Computed values

[PBEsol+U] rock salt zinc(II) oxide, nitrogen-on-oxygen substitution (NO), 25% N: calculated E_LUMO − E_HOMO = 0.000 eV
[PBEsol+D3] hexagonal Ca3Ba3As2P4 (space group P-62m), lutetium-on-barium substitution (LuBa), 11.1% Lu: calculated E_LUMO − E_HOMO = 0.000 eV
[PBEsol] LuVO4 (space group C2/c), Rh substituting for Lu, 1 in 4: calculated E_LUMO − E_HOMO = 0.027 eV
[HSE06] tetragonal BeLi2SiTe4 (space group I-4), cobalt-on-lithium substitution (CoLi) (site 1 of 2), 1 in 8: calculated E_LUMO − E_HOMO = 1.188 eV, net spin magnetization integrated over the cell = 2 μB, largest local magnetic moment (spin contribution) = 1.909 μB
[HSE06] orthorhombic Cu2AgPS4 (space group Pmn21), palladium-on-copper substitution (PdCu), 1 in 8: calculated E_LUMO − E_HOMO = 1.139 eV, net spin magnetization integrated over the cell = 1 μB, largest local magnetic moment (spin contribution) = 0.603 μB
[HSE06] monoclinic AlIn7As5Sb3 (space group Pm), neutral indium vacancy (VIn) (site 7 of 7), 32-atom cell: calculated E_LUMO − E_HOMO = 0.000 eV
[AM05] orthorhombic AlGa3In4N8 (space group Cmm2), arsenic-on-nitrogen substitution (AsN) (next to 3 Ga and 1 In), 1 in 16: calculated E_LUMO − E_HOMO = 0.000 eV
[HSE06] rhombohedral Zn3MgSe3Te (space group R3m), copper-on-zinc substitution (CuZn) (site 3 of 3), 1 in 12: calculated E_LUMO − E_HOMO = 0.000 eV
[PBEsol] orthorhombic Al3Ga3As2Sb4 (space group Pmm2): calculated E_LUMO − E_HOMO = 0.145 eV
[rVV10] trigonal GeSb4Se4 (space group P-3m1), aluminum-on-germanium substitution (AlGe), 1 in 4: calculated E_LUMO − E_HOMO = 0.000 eV
[HSE06+D3(BJ)] monoclinic Pt2HfSe3Te3 (space group Cm), phosphorus-on-tellurium substitution (PTe) (site 3 of 3), 1 in 12: calculated E_LUMO − E_HOMO = 0.000 eV, calculated largest eigenvalue gap in the neighborhood of the Fermi level = 0.203 eV
[r2SCAN+rVV10] monoclinic palladium diselenide (PdSe2) (space group P21/c): calculated E_LUMO − E_HOMO = 0.018 eV
[DD-PBE0] stannite AZTS, magnesium-on-tin substitution (MgSn), 1 in 4: calculated E_LUMO − E_HOMO = 0.000 eV, largest local magnetic moment (spin contribution) = 0.156 μB
[DD-RSH-CAM] Ge2VF8 (space group C2/m), neutral F vacancy (next to 1 V), 33-atom cell: calculated E_LUMO − E_HOMO = 3.075 eV, net spin magnetization integrated over the cell = 4 μB, largest local magnetic moment (spin contribution) = 1.619 μB
[HSE06] In4GaAsSb4 (space group Imm2): calculated E_LUMO − E_HOMO = 0.148 eV
[DD-r2SCANH] monoclinic MgH4O2I2 (space group C2/m), tellurium-on-iodine substitution (TeI), 1 in 6: calculated E_LUMO − E_HOMO = 2.971 eV, net spin magnetization integrated over the cell = 1 μB, largest local magnetic moment (spin contribution) = 0.567 μB